We ran PET-OMat-S (machine-learned potential) on HfMoSi4Zr2 (Pm) (remark: without LO-TO splitting) and found that its highest zone-center phonon is 401 cm-1.